Calculated properties

At the DFT-HSE06 level, InNiSn [P42/mmc, no. 131] shows a theoretical band gap of 0.00 eV.
At the HSEsol+SOC level, Pd3Cu [Pmm2, no. 25] shows a theoretical band gap of 0.00 eV.